## homogeneous gas-phase silylation step SiCl(CH3)3 + SiH4 → CH3Si(CH3)2SiH3 + HCl
r2SCAN-D4//ωB97X-D3(BJ) results
remark: not checked against measurements
enthalpy of reaction at 298 K: 118.2 kJ mol⁻¹

## gas-phase reaction Ba(dmap)2 + H2O → Ba(OH)(dmap) + Hdmap, dmap: 1-dimethylamino-2-propoxo
r2SCAN-D4//PBE0-D3(BJ) results
remark: not checked against measurements
reaction enthalpy at 298 K: 40.0 kJ mol⁻¹

## the gas-phase reaction Co(CO)3(NO) → Co(CO)3 + NO
r2SCAN-D4//PBE0-D3(BJ) results
remark: not checked against measurements; the program warned about an electronic state
reaction enthalpy at 298 K: 264.6 kJ mol⁻¹

## gas-phase ligand exchange between Co(CH2CHCH2)(CO)3 and BH3 to form CoH(CO)3 and BH2CH2CHCH2
r2SCAN-D4//ωB97X-D3(BJ) results
remark: not checked against measurements
enthalpy of reaction at 298 K: 70.6 kJ mol⁻¹

## the gas-phase oxidative addition Ir(acac)(CO)2 + HCl → IrH(acac)Cl(CO)2, acac: acetylacetonate
PBE0-D3(BJ)//ωB97X-D3(BJ) results
remark: the same calculation in ωB97M-V missed its lab check on transition metals' reaction enthalpies
enthalpy of reaction at 298 K: -38.5 kJ mol⁻¹

## gas-phase reaction Ru(C2H5)Cp(CO) + Si(CH3)(OSiH3)3 → Ru(Si(OSiH3)3)(C2H5)(CH3)Cp(CO), second reactant: a molecular model of a methyl; surface modeled: a low-k organosilicate
r2SCAN-D4//ωB97X-D3(BJ) results
remark: not checked against measurements
enthalpy of reaction at 298 K: 0.3 kJ mol⁻¹

## gas-phase reaction Hhfac → hfac + H, Hhfac: hexafluoroacetylacetone (enol), hfac: hexafluoroacetylacetonate
ωB97M-V//PBE0-D3(BJ) results
remark: not checked against measurements
reaction enthalpy at 298 K: 414.7 kJ mol⁻¹

## gas-phase ligand exchange between VOCl3 and Al(CH3)3 to form VO(CH3)Cl2 and Al(CH3)2Cl
ωB97M-V//ωB97X-D3(BJ) results
remark: not checked against measurements
enthalpy of reaction at 298 K: -61.4 kJ mol⁻¹
reaction free energy ΔG at 100 °C and 1 bar: -67.0 kJ mol⁻¹
reaction free energy ΔG at 200 °C and 1 bar: -68.9 kJ mol⁻¹
reaction free energy ΔG at 300 °C and 1 bar: -70.9 kJ mol⁻¹
reaction free energy ΔG at 400 °C and 1 bar: -72.9 kJ mol⁻¹